Calculated properties

r²SCAN predicts that an O atom (bonded to 2 Ga and 1 Zn; 1.86 Å from the defect) at interstitial H (charge +1; as a hydroxyl; nearest metals Ga at 2.4 Å, In at 2.6 Å, Ga at 2.8 Å, Ga at 2.9 Å and Zn at 3.0 Å) in amorphous InGaZnO4 (remark: not checked against measurements; a learned potential made the glass; includes a lasting rearrangement of the glass; without the cell's charged background, about 0.2 eV higher per unit of positive charge; with the core hole its sign may differ) has an initial-state ΔBE(O 1s) vs. the O mean in the defect-free film of 0.14 eV and an initial-state ΔBE(O 1s) vs. the same atom without the defect of 0.16 eV.
r²SCAN predicts that an O atom (bonded to 2 In, 1 Ga and 1 Zn; to 2 In and 1 Ga without the defect; 3.93 Å from the defect) at interstitial H (charge +1; as a hydroxyl; nearest metals Zn at 2.3 Å, Zn at 2.5 Å, Zn at 2.5 Å, In at 2.6 Å and In at 2.7 Å) in In-Ga-Zn oxide (amorphous, 3:1:2 metal atomic ratio) (remark: not checked against measurements; a learned potential made the glass; without the cell's charged background, about 0.2 eV higher per unit of positive charge; with the core hole its sign may differ) has an initial-state ΔBE(O 1s) vs. the O mean in the defect-free film of 0.08 eV and an initial-state ΔBE(O 1s) vs. the same atom without the defect of 0.19 eV.
r²SCAN gives an O atom (bonded to 2 In, 1 Ga and 1 Zn; 2.78 Å from the defect) at an O vacancy (charge 0; the missing O was bonded to 1 In, 1 Ga and 1 Zn; nearest metals Ga at 1.5 Å, In at 1.9 Å, Zn at 2.5 Å, Ga at 3.4 Å and Zn at 3.5 Å) in In-Ga-Zn oxide (amorphous, 2:1:1 metal atomic ratio) (remark: not checked against measurements; a learned potential made the glass; with the core hole its sign may differ) an initial-state ΔBE(O 1s) vs. the O mean in the defect-free film of 0.39 eV and an initial-state ΔBE(O 1s) vs. the same atom without the defect of 0.13 eV.